{"formula": "Cu4ZnPt3O8", "sg": "C2/m", "xc": "r²SCAN+U", "bulk elastic modulus [GPa]": 174}
{"formula": "La₄O₄(Se₂)(SeO₃)", "sg": "P1̄", "xc": "HSE06", "calculated band-gap energy [eV]": 3.3}
{"formula": "SrNiO3", "sg": "C2/c", "case": "(11-1) surface, no spin", "xc": "r²SCAN+rVV10", "surface energy γ [J/m2]": 1.3}
{"formula": "BaCuAsSe3", "sg": "P-3", "xc": "r²SCAN+rVV10", "magnetic moment per atom [Bohr magnetons per atom]": 0.0}
{"formula": "BaCu₂O₄", "sg": "I4₁/a", "xc": "r2SCAN", "formation energy from the elements [eV atom⁻¹]": -1.4}
{"formula": "HfTiTa₄O₈N₄", "sg": "P2₁", "case": "(101) surface plane", "xc": "r2SCAN", "surface energy γ [J/m2]": 1.6}
{"formula": "LaI₃", "sg": "R3̄c", "xc": "G₀W₀@r²SCAN (with r²SCAN's spin-orbit coupling added)", "calculated direct bandgap Eg,dir (G0W0 with SOC) [eV]": 4.55, "calculated offset of the smallest direct gap above the band gap in G0W0 with SOC [eV]": 0.17}
{"formula": "MgZnSeS", "sg": "P3m1", "case": "temperature: 300, mass of: Mg, mass: 54.9", "xc": "Boltzmann equation in PET-MAD, on a structure that the potential relaxed and DFT didn't, with Mg's mass set to 54.9", "coherence fraction κC/κL at 300 K (MLIP, BTE, one element's mass changed) [%]": 0.79, "proportion of heat-carrying phonon scattering due to 4-phonon interactions at 300 K (Peierls-Boltzmann equation, machine-learning force field, one element assigned a different mass) [%]": 10.7, "κ-weighted median phonon MFP at 300 K with mass substitution on one element (Boltzmann transport, ML force field) [nm]": 137.1, "a-axis lattice thermal conductivity at 300 K (BTE, machine-learned potential, atomic mass of one element modified) [W m-1 K-1]": 17.60, "lattice thermal conductivity along the b axis at 300 K from the Boltzmann transport equation using a machine-learning potential with the atomic mass of one element changed [W m-1 K-1]": 17.60, "lattice thermal conductivity along the c axis at 300 K (BTE, machine-learning potential) with the atomic mass of one element changed [W m-1 K-1]": 10.45}
{"formula": "Ag₃In₂AlO₆", "sg": "C2/m", "xc": "HSE06", "calculated minimum direct band gap [eV]": 2.08, "calculated Eg (with SOC) [eV]": 2.02}
{"formula": "Cs₂Hg₃SiTe₆", "sg": "C2/c", "case": "(100) surface plane", "xc": "r2SCAN", "remark": "perhaps lowered by a distortion", "surface energy γ [J/m2]": 0.2}
{"formula": "PbSnGe2Te4", "sg": "R3m", "xc": "HSE06", "magnetic moment per atom [Bohr magnetons per atom]": 0.0}
{"formula": "spinel MnRh₂O₄", "case": "wavelength: 193", "xc": "HSE06 with independent particles, at long wavelengths", "HSE06 independent-particle refractive index in the long-wavelength limit": 2.34, "HSE06 independent-particle birefringence in the long-wavelength limit": 0.000}
{"formula": "cyclodecasulfur (S)", "sg": "C2/c", "lab value": "S (monoclinic, P21/c): formation enthalpy 0.3 kJ/mol (relative to orthorhombic S)", "xc": "HSE06+D3", "formation energy from the elements [eV atom⁻¹]": 0.0}
{"formula": "Tl₂BaSnSe₄", "sg": "P4̄2₁c", "xc": "r²SCAN+rVV10", "formation energy from the elements [eV atom⁻¹]": -1.0}
{"formula": "Ca2Tm3As3TeS", "sg": "Cm", "case": "temperature: 300", "xc": "Boltzmann equation in r²SCAN", "orientationally averaged κ_lat at 300 K from r2SCAN [W m-1 K-1]": 4.49, "lattice contribution to the thermal conductivity along the least conducting axis at 300 K, calculated by solving the BTE with the r²SCAN functional [W m-1 K-1]": 3.22, "max/min LTC anisotropy at 300 K (DFT-r2SCAN + BTE)": 1.93, "mode-averaged phonon linewidth normalized by frequency at 300 K with the r2SCAN meta-GGA [%]": 1.3, "off-diagonal fraction κOD/κL at 300 K (BTE, r2SCAN) [%]": 2.91}
{"formula": "Bi₂Te₃", "sg": "Fddd", "case": "temperature: 600, bands: hse06, doping: 19", "xc": "Boltzmann transport in two models of scattering (r²SCAN's bands fitted to HSE06's, with spin-orbit coupling)", "two-signed Seebeck coefficient at 600 K [uV/K]": -122}
{"formula": "NiPd₂P₄S₂", "sg": "P2₁/c", "xc": "r²SCAN+rVV10", "formation energy from the elements [eV atom⁻¹]": -0.5}
{"formula": "Hf₂IrAl₃", "sg": "P6₃/mmc", "xc": "PBEsol", "formation energy from the elements [eV atom⁻¹]": -0.7}
{"formula": "PbCu₂WO₆", "sg": "Pbca", "case": "temperature: 300", "xc": "Boltzmann equation in PET-OMat, on a structure that the potential relaxed and DFT didn't", "mean lattice thermal conductivity κL at 300 K (BTE, machine learning potential) [W m-1 K-1]": 0.94, "lattice thermal conductivity along the most conductive direction at 300 K from the Boltzmann transport equation with a machine-learned potential [W m-1 K-1]": 1.27, "lowest principal lattice thermal conductivity (LTC) at 300 K from a phonon BTE calculation with a machine learning potential (MLP) [W m-1 K-1]": 0.67, "lattice thermal conductivity anisotropy ratio κ_max/κ_min at 300 K (BTE, machine-learned potential)": 1.91, "average isotopically pure lattice thermal conductivity at 300 K (BTE, machine-learning potential) [W m-1 K-1]": 0.94, "average phonon linewidth-to-frequency ratio at 300 K from the Boltzmann transport equation with a machine-learned interatomic potential [%]": 3.39}
{"formula": "GaSiAsSe", "sg": "C2/m", "xc": "HSE06", "calculated minimum direct band gap [eV]": 1.81}
{"formula": "Rb₂CdZnP₂", "sg": "Pmma", "case": "temperature: 300", "xc": "Boltzmann equation in PET-MAD, on a structure that the potential relaxed and DFT didn't", "mean lattice thermal conductivity κL at 300 K (BTE, machine learning potential) [W m-1 K-1]": 2.35, "lattice thermal conductivity along the most conductive direction at 300 K from the Boltzmann transport equation with a machine-learned potential [W m-1 K-1]": 3.13, "lowest principal lattice thermal conductivity (LTC) at 300 K from a phonon BTE calculation with a machine learning potential (MLP) [W m-1 K-1]": 1.30, "lattice thermal conductivity anisotropy ratio κ_max/κ_min at 300 K (BTE, machine-learned potential)": 2.42, "average isotopically pure lattice thermal conductivity at 300 K (BTE, machine-learning potential) [W m-1 K-1]": 2.39, "average phonon linewidth-to-frequency ratio at 300 K from the Boltzmann transport equation with a machine-learned interatomic potential [%]": 1.66}
{"formula": "wurtzite AlSb", "xc": "r²SCAN with the gap of HSE06, with independent particles", "k (film, λ = 365 nm)": 1.42, "Re(ñ) of the film at 365 nm": 5.03}
{"formula": "Ca₃PbS₄", "sg": "I4/mmm", "xc": "r²SCAN+rVV10", "bulk elastic modulus [GPa]": 62}
{"formula": "Ca₂Y₃N₄", "sg": "R3̄m", "xc": "PBEsol", "magnetic moment per atom [Bohr magnetons per atom]": 0.0}
{"formula": "NaNbO₂", "sg": "P6₃/mmc", "xc": "r2SCAN", "formation energy from the elements [eV atom⁻¹]": -2.5}
{"formula": "CaNi₂Cu₂Si", "sg": "Cmmm", "xc": "r2SCAN", "magnetic moment per atom [Bohr magnetons per atom]": 0.0}
{"formula": "SrAlSiN₃", "sg": "Cc", "xc": "r²SCAN+rVV10", "magnetic moment per atom [Bohr magnetons per atom]": 0.0}
{"formula": "Cs₂Ag", "sg": "P2₁/m", "case": "(102̄) surface plane", "xc": "r2SCAN", "WF [eV]": 1.9}
{"formula": "Zr₃TiO₈", "sg": "I4̄2m", "case": "(112) surface plane", "xc": "r2SCAN", "surface energy γ [J/m2]": 1.4}
{"formula": "YTcRu", "sg": "Cmcm", "xc": "r2SCAN", "formation energy from the elements [eV atom⁻¹]": -0.3}
{"formula": "NdBi2", "sg": "Cmcm", "case": "(021) surface", "xc": "r²SCAN+rVV10", "surface energy γ [J/m2]": 0.6}
{"formula": "C₇N", "sg": "R3m", "xc": "r2SCAN", "crystallographic density Dx [g cm⁻³]": 2.31, "signed distance to the hull of all other phases (positive above) [meV/atom]": 149, "cohesion energy [eV atom⁻¹]": 7.11, "electronic density of states at the Fermi level N(EF) [per eV per atom]": 0.22}